## hexagonal TiB₂
RPBE results
density of states within about 0.4 eV of the Fermi level: 0.130 states/eV per atom

## V₆As₅P (P6̄2m)
PBEsol results
density of states within about 0.4 eV of the Fermi level: 0.710 states/eV per atom
energy of mixing from VP and VAs in the P63/mmc structure: 2.832 meV/atom

## Ti6Ni16Ge7 (Fm-3m), neutral Ni interstitial, 29-atom cell
r2SCAN results
density of states within about 0.4 eV of the Fermi level: 0.621 states/eV per atom

## AgCuAs₂S₂ (Pmn2₁)
RPBE results
density of states within about 0.4 eV of the Fermi level: 0.081 states/eV per atom